Q: What does PBEsol on HSE06 geometries give for niobium at an interstitial site in diamond cubic Si (Fd-3m, No. 227) (charge +1, spin 1, about C3v symmetry, nucleus: Si with 4 Si at 2.35 to 2.36 Å, 4.52 Å from the atom with the most spin, mean of 3 alike) (remark: sensitive to the k-mesh; the isotropic part lacks core polarization)?
A: The isotropic ²⁹Si hyperfine coupling a is 1.97 MHz and the axial ²⁹Si hyperfine coupling b (A∥ = a + 2b) is 0.20 MHz.

Task: estimate the HSE06 result for copper substituting for silicon in 4H-CSi (P6₃mc, No. 186) (4H polytype, charge -1, spin 1, on the hexagonal site of Si, about C3v symmetry, nucleus: Si with 4 C at 1.85 to 1.90 Å, 3.06 Å from the atom with the most spin, mean of 6 alike) (remark: not fully relaxed; the isotropic part lacks core polarization).
Answer: isotropic ²⁹Si hyperfine coupling a 5.44 MHz and axial ²⁹Si hyperfine coupling b (A∥ = a + 2b) -0.62 MHz